Simulation summary

When TlI5 (P-1) is calculated with DFT-HSE06, the computed Eg^dir is 1.38 eV.

When ZnCsSb (#194) is calculated with DFT-r2SCAN, the high-frequency dielectric constant ε∞ (r2SCAN) is 9.30.

We ran DFT-r2SCAN on TiPN3 (#9) and found that its formation energy from the elements is -1.03 eV/atom.

When SnLi3Sb3Te7 (#146) is calculated with r2SCAN+rVV10, the electron DOS mass is 1.79 m_e, the minimum directional electron effective mass is 0.14 m_e, the heaviest principal electron mass is 0.23 m_e, the vertical energy gap from the conduction band edge to the next band up is 0.29 eV, the hole density-of-states effective mass is 0.38 m_e and the mh* along the lightest direction is 0.16 m_e.

We ran DFT-PBEsol on SnIrTh (#189) and found that its formation energy from the elements is -0.89 eV/atom.

We ran DFT-r2SCAN on VNbAs (#189) and found that its electron group velocity at the Fermi surface is 2.17 10⁵ m/s.

When GaLuTe2 (#227) is calculated with DFT-r2SCAN, the formation energy from the elements is -0.97 eV/atom.

We ran self-consistent phonons (a learned potential corrected by r2SCAN+rVV10, on DFT's structure as the potential relaxed it when warm) on hexagonal K3Bi (P63/mmc) (temperature: 600) and found that its lowest temperature of dynamical stability from SCPH with an r2SCAN-corrected MLIP is 0.0 K and its anharmonicity score at 600 K for classical nuclei from SCPH with an r²SCAN-corrected ML potential is 0.45.

When AgScS2 (Pnma) is calculated with r2SCAN with independent particles and HSE06's gap, where absorption reaches 1 per μm (remark: by direct transitions alone, 0.33 eV above the indirect gap), the optical absorption edge taken at α = 1 μm⁻¹ is 2.69 eV.

In experiments on V2O5 (Pmmn), the electronic permittivity is 4. We ran DFT-r2SCAN on V2O5 (#85) and found that its ε∞ is 5.63.

We ran r2SCAN+D4 on GaPBr4Cl4 (#115) and found that its volume is 29.9 Å³ per atom.

When CaTi2O4-type Cr2MgO4 is calculated with r2SCAN+U, the total magnetic moment per atom is 0.00 μ_B/atom.

When Al3Mg2Ba (#191) is calculated with DFT-PBEsol, the theoretical density is 3.17 g/cm3 and the density of states at the Fermi level is 0.46 per eV per atom.

When GaZnNaN2 (#156) is calculated with DFT-r2SCAN, the volume is 12.3 Å³ per atom.

We ran DFT-r2SCAN on Pb(HCO2)2 (#14) and found that its volume is 12.9 Å³ per atom.

When InAuS2 (#166) is calculated with r2SCAN+rVV10, the modulus of rigidity is 14.4 GPa and the modulus of elasticity is 40.5 GPa.